DFT results

Formula, Space group, System, Theory, Result
manganese selenide, "Pmm2, no. 25", "silver-for-manganese substitution (7-fold site), 1 in 12", DFT (r2SCAN), lattice constant a 3.759 Å; lattice constant b 11.63 Å; lattice constant c 6.488 Å; mean distance from the doped site to its 7 nearest neighbours 2.874 Å; change in volume per atom -0.675 %
In₃S₄, "I4₁/amd, no. 141", "platinum-for-indium substitution (4-fold site), 1 in 12", DFT (r2SCAN), lattice constant a 7.710 Å; lattice constant c 10.86 Å; mean distance from the doped site to its 4 nearest neighbours 2.399 Å; change in volume per atom -4.233 %
IrNi₆Cu, "P4/mmm, no. 123", "manganese-for-iridium substitution, 1 in 4", DFT (r2SCAN), lattice constant a 3.559 Å; lattice constant c 7.035 Å; mean distance from the doped site to its 12 nearest neighbours 2.519 Å; change in volume per atom -0.398 %
SnGe₁₁, "R3, no. 146", "phosphorus-for-germanium substitution (site 2 of 7), 1 in 44", DFT (r2SCAN), lattice constant a 7.018 Å; lattice constant c 20.05 Å; mean distance from the doped site to its 4 nearest neighbours 2.449 Å; change in volume per atom -0.005 %